Simulation summary

Crystal, Space group, Case, Functional, Remark, Result
missing Al atom near the interface of an Al2O3 film on Al0.25Ga0.75N(0001), -, "3.4 Å into the Al0.25Ga0.75N from interface 1, the Ga face, (0001), of Al0.25Ga0.75N against Al2O3, at a site bonded to 4 N", hybrid DFT (HSE06), one site in one model; this method missed its lab check, U_eff (q = -1) 0.48 eV; U_eff (q = -2) 0.62 eV
ordered Hf0.5Zr0.5O2, #7, "Sc-vacancy pair (Sc_{Hf}–V_{O}), an ordered alloy, in its lowest form at each charge", hybrid DFT (HSE06), not checked against measurements, "V_rel (q = +1, E_F = VBM) 0.4 Å3; trace of the relaxation volume tensor for q = +1, E_F at the CBM 2.2 Å3; dΔE_f/dε for (001) in-plane biaxial strain (positive in tension), q = +1, ε_F = 0 at the VBM 40 meV/%; strain derivative of the defect formation energy under uniaxial tension along [100], charge state +1, Fermi level at the VBM 9 meV/%"
CaMgSi2O6 in the amorphous state, -, "reaction Mg-O + HF → Mg-F + H-O of one molecule with one Mg-O bond, at one 1.9 Å bond picked for a low transition state, with the attacked Mg bonded to 4 O, and the leaving O to 1 Si and 1 Mg at an angle of 141° to the bond", r2SCAN on r2SCAN+rVV10 geometries, the same calculation in r2SCAN+rVV10 missed its lab check on reaction energies; a learned potential made the glass; other bonds change too; the search is unsure in glasses with a metal; the molecule falls apart with no barrier; the attacked bond doesn't fully break, reaction energy relative to the gas-phase molecule and the pristine glass (negative = exothermic) -1.06 eV
"•N≡Ga2Al dangling bond with an added F, near the interface of Si3N4 on polar-face Al0.25Ga0.75N", -, "1.1 Å into the Al0.25Ga0.75N from interface 2, the N face, (000-1), of Al0.25Ga0.75N against Si3N4", hybrid DFT (HSE06), one site in one model; a lower structure may be missing; the passivant doesn't stay bonded at the defect; the defect moves or rebonds away from this site; this method missed its lab check, "ε(0/-1) − E_VBM, Al0.25Ga0.75N 1.90 eV; ε(-1/-2) − E_VBM, Al0.25Ga0.75N 1.99 eV"